DFT results

DFT (r2SCAN) predicts that W2VTi in Immm has a Ti-site Vzz of -2.34 ×10²¹ V/m², an EFG asymmetry parameter η at the Ti site of 0.27, a modulus of the titanium nuclear quadrupole coupling e²Qq/h of 14.0 MHz, a highest ν_NQR(Ti) of 2.97 MHz, a V-site Vzz of -3.47 ×10²¹ V/m² and an EFG asymmetry parameter η at the V site of 0.75.

DFT (r2SCAN) predicts that SnSr2Si2 in Cmmm has a Si-site Vzz of -2.38 ×10²¹ V/m² and an EFG asymmetry parameter η at the Si site of 0.45.